Crystal; Symmetry; Functional; Mean interatomic distance between barium and its 12 nearest neighbouring atoms [Å]; Mean interatomic distance between calcium and its 12 nearest neighbouring atoms [Å]
Zn4Ca3BaGe4; C2/m, #12; r2SCAN; 3.403; 3.265